DFT results

optB88-vdW on rev-vdW-DF2 geometries run on bare Ru(0001), ordered monolayer of the thiol C6H5F9S (R-SH → RS* + ½ H2, R = 1H,1H,2H,2H-perfluorohexyl), 2.65 molecules per nm², 1 per cell (remark: not checked against measurements) finished: reaction energy per molecule relative to the uncoated surface and gas-phase molecules (negative = favorable) = -2.78 eV
PBE0-D3(BJ)//ωB97X-D3(BJ) run on homogeneous gas reaction WOCl4 + H2S → W(OH)(SH)Cl4 (addition route) (remark: not checked against measurements) finished: ΔrH(298 K) = 39.1 kJ/mol
r2SCAN ΔSCF on r2SCAN+rVV10 geometries run on bare Ta(110), C atom (in C3H7O; bonded to H, O and 2 C) of reacted iPrOH (split into C3H7O (on Ta) and H (on Ta)), coverage 0.81 per nm² (remark: other products may be lower) finished: EB(C 1s) (EF = 0, calibrated to one experimental line) = 286.42 eV
HSE06 + one-dimensional multiphonon theory run on alpha-Al2O3 [R-3c, no. 167], Si_Al-H_i associate, spin magnetic moments of 1 and 0 μB in charge states -1 and -2, respectively, metastable in charge state -1 (remark: it has rearranged away from the named sites; such values missed their lab check badly, and real capture can be far faster) finished: electron capture cross section by direct multiphonon emission at 300 K for the defect in charge state -1 = 5.4e-16 cm², electron capture cross section by direct multiphonon emission at 150 K for the defect in charge state -1 = 1.5e-16 cm², electron capture cross section by direct multiphonon emission at 450 K for the defect in charge state -1 = 9.3e-16 cm², direct multiphonon rate coefficient for electron capture at T = 300 K into the defect with initial charge q = -1 = 1e-08 cm³/s, thermal activation energy of σn near 300 K, electron capture at q = -1 = 0.04 eV
DFT-r2SCAN run on amorphous ternary oxide containing indium and zinc in a mole ratio of 5 to 1, In atom (bonded to 5 O; 2.91 Å from the defect) at interstitial H (charge -1; as a hydroxyl; nearest metals In at 2.5 Å, In at 2.6 Å, In at 2.6 Å, In at 2.8 Å and In at 2.9 Å) (remark: not checked against measurements; a learned potential made the glass; it may ionize in a larger cell; metals trap two of the electrons, and in HSE06 such forms are almost never as stable as charge +1; without the cell's charged background, about 0.2 eV higher per unit of positive charge; with the core hole its sign may differ) finished: initial-state indium 1s core-electron binding energy minus its mean value in the film without defects = -0.19 eV, initial-state ΔBE(In 1s) vs. the same atom without the defect = 0.25 eV
LAK with a full core hole on r2SCAN geometries run on amorphous ternary oxide containing indium and gallium in a mole ratio of 1 to 2, O atom (neighbours Ga at 1.84 Å (which has 5 O), Ga at 1.85 Å (5 O), In at 2.17 Å (6 O)), pristine, quenched model 6, 1 eV broadening, energies calibrated against the measured ZnO peak (remark: such values missed their lab check; a learned potential made the glass) finished: O K-edge absorption threshold (taken at a cross-section of 0.25 Mb) = 532.37 eV, E_centroid (O K-edge XAS, 528–548 eV) = 538.93 eV, O K-edge XAS peak position (1st of 3 peaks) = 534.6 eV, photon energy of O K-edge absorption peak 2 of 3 = 536.4 eV, hν at O K-edge XAS peak 3 of 3 = 540.8 eV
r2SCAN+rVV10 run on α-cristobalite SiO2(101) with 4.9 single silanols per nm², band of the Si-O stretch of OH bonded to Si (mixed with the motion of the slab's own bonds; the lower in wavenumber of 2 such; 2 modes per cell) at the reacting site after the step O-H* + SiMe2(NMe2)2 → O-SiMe2(NMe2)* + HNMe2, 1.6 nm² cell (remark: such values missed their lab check in r2SCAN+rVV10; the product may have lower forms) finished: lower end of the band's harmonic frequency range = 908 cm^-1, harmonic vibrational frequency of the band's highest mode = 915 cm^-1, harmonic frequency (E ⊥ surface) = 915 cm^-1, ω_harm (E ∥ surface) = 910 cm^-1
r2SCAN on r2SCAN+rVV10 geometries run on bare monoclinic HfO2(001), surface Hf atom (bonded to 6 O; 0.8 Å below the adsorbate-free surface's top heavy atom) beside intact adsorbed H2O2, coverage 0.95 per nm² (remark: the surface is metastable, as it has a lower form; at best metastable, as a reacted form is lower; a bond of the surface opens) finished: Hf Bader charge (ground state) = 2.65 e, q_Bader(Hf) with the core hole (hole charge included) = 2.79 e